Calculated properties

According to DFT-r2SCAN, cubic Ti6Cu8Be15 (Fm-3m, No. 225) has a net magnetic moment μ of 0.00 μ_B/atom.
At the r2SCAN+rVV10 level, monoclinic ZnGeSbP (Cc, No. 9) shows a net magnetic moment μ of 0.00 μ_B/atom.
According to DFT-r2SCAN, Li3TlSi (R3m) has a net magnetic moment μ of 0.00 μ_B/atom.
According to r2SCAN+rVV10, rhombohedral RbKNa2Br4 (R-3m, No. 166) has a net magnetic moment μ of 0.00 μ_B/atom.
At the DFT-r2SCAN level, In2Se3 (R3m) shows a net magnetic moment μ of 0.00 μ_B/atom.
According to DFT-r2SCAN, CuAl2-type Zr2Rh has a net magnetic moment μ of 0.00 μ_B/atom.
At the DFT-r2SCAN level, hexagonal ScZrAl (P6_3/mmc, No. 194) shows a net magnetic moment μ of 0.55 μ_B/atom.
According to DFT-PBEsol, Rh2H3 (P-4m2) has a net magnetic moment μ of 0.00 μ_B/atom.
According to DFT-r2SCAN, cubic MgIn2Cl4 (Fd-3m, No. 227) has a net magnetic moment μ of 0.00 μ_B/atom.
According to r2SCAN+rVV10, tetragonal NaInAl2Te4 (I422, No. 97) has a net magnetic moment μ of 0.00 μ_B/atom.
According to DFT-r2SCAN, cubic ThPtPb (F-43m, No. 216) has a net magnetic moment μ of 0.00 μ_B/atom.
According to DFT-r2SCAN, rhombohedral Pb4AlSb3O13 (R3m, No. 160) has a net magnetic moment μ of 0.00 μ_B/atom.